monoclinic In3GaN3Sb (Pm) / r²SCAN / lowest optical phonon at the zone centre (negative if imaginary): 57.76 cm⁻¹
orthorhombic Ir2CuZn3 (Cmmm), on the lattice of Ir2AuZn3 / r²SCAN (remark: without LO-TO splitting) / highest zone-center phonon frequency: 234 cm-1
Ba2CuAgCd2S5 (Cm) / r²SCAN+D4 / volume: 23.4 Å³/atom
monoclinic MgPb4TeS3Se (Cm) / PBEsol / bulk modulus: 51 GPa
WPd3 (I4/mmm), at 2.5 GPa / LDA / density of states within about 0.2 eV of the Fermi level: 0.663 states/eV per atom / mean Fermi velocity: 3.909 10⁵ m/s
cubic Ca6ZrO8 (Fm-3m) / HSE06 / theoretical band gap: 5.77 eV
cubic MgSnF6 (Fm-3m) / r²SCAN0 / theoretical band gap: 8.97 eV
triclinic MgZnSi2Sb3P (P1), +1.6% uniaxial strain along [001], other dimensions held / PBEsol / energy relative to the unstrained cell: 2.069 meV/atom / uniaxial stress, positive in tension: 1.584 GPa
AlB2N3 (Imm2) / HSE06+BSE / refractive index at 589 nm with excitons: 2.197
ZrSeTe (C2/m) / LDA / density of states within about 0.2 eV of the Fermi level: 0.167 states/eV per atom
tetragonal MgLiCuSnS4 (I-4), +3% biaxial strain in the (001) plane / LDA / theoretical band gap: 0.84 eV
monoclinic Ca5As5P3 (Cm) / LDA / theoretical band gap: 0.77 eV